First-principles data

With r²SCAN, we obtain for Zr2CrSi2 (C2/m) a Drude plasma frequency of 1.70 eV, a Fermi velocity vF (rms) of 2.05 ×10⁵ m/s, a ρ0 × λ of 38.7 ×10⁻¹⁶ Ω m², a minimum plasma frequency of 1.31 eV, a maximum Drude plasma frequency of 2.00 eV and a ρλ product along the best axis of 26.9 ×10⁻¹⁶ Ω m². Calculations on Nb15Rh (Pm-3m) with r²SCAN yield a Drude plasma frequency of 6.61 eV, a Fermi velocity vF (rms) of 5.36 ×10⁵ m/s and a ρ0 × λ of 6.61 ×10⁻¹⁶ Ω m². Calculations on YPd2Ga (Pnma) with r²SCAN yield a Drude plasma frequency of 3.51 eV, a Fermi velocity vF (rms) of 3.87 ×10⁵ m/s, a ρ0 × λ of 17.0 ×10⁻¹⁶ Ω m², a minimum plasma frequency of 2.88 eV, a maximum Drude plasma frequency of 4.37 eV and a ρλ product along the best axis of 11.3 ×10⁻¹⁶ Ω m². With r2SCAN+rVV10, we obtain for SrPdBi (P6_3/mmc) a Drude plasma frequency of 4.25 eV, a Fermi velocity vF (rms) of 4.48 ×10⁵ m/s, a ρ0 × λ of 16.0 ×10⁻¹⁶ Ω m², a minimum plasma frequency of 1.99 eV, a maximum Drude plasma frequency of 5.01 eV and a ρλ product along the best axis of 12.8 ×10⁻¹⁶ Ω m². With r²SCAN, we obtain for LaVON (P4/nmm) a Drude plasma frequency of 3.27 eV, a Fermi velocity vF (rms) of 4.10 ×10⁵ m/s, a ρ0 × λ of 20.0 ×10⁻¹⁶ Ω m², a minimum plasma frequency of 0.88 eV, a maximum Drude plasma frequency of 3.96 eV and a ρλ product along the best axis of 13.8 ×10⁻¹⁶ Ω m². With r²SCAN, we obtain for LiRhAl2 (Fm-3m) a Drude plasma frequency of 7.39 eV, a Fermi velocity vF (rms) of 8.99 ×10⁵ m/s and a ρ0 × λ of 8.32 ×10⁻¹⁶ Ω m². Calculations on TiAl (Pnma) with r²SCAN yield a Drude plasma frequency of 2.24 eV, a Fermi velocity vF (rms) of 2.66 ×10⁵ m/s, a ρ0 × λ of 30.1 ×10⁻¹⁶ Ω m², a minimum plasma frequency of 1.99 eV, a maximum Drude plasma frequency of 2.41 eV and a ρλ product along the best axis of 25.7 ×10⁻¹⁶ Ω m². With r²SCAN, we obtain for La6RuGa3 (P2_1/c) a Drude plasma frequency of 1.68 eV, a Fermi velocity vF (rms) of 2.08 ×10⁵ m/s, a ρ0 × λ of 39.8 ×10⁻¹⁶ Ω m², a minimum plasma frequency of 1.55 eV, a maximum Drude plasma frequency of 1.76 eV and a ρλ product along the best axis of 37.7 ×10⁻¹⁶ Ω m².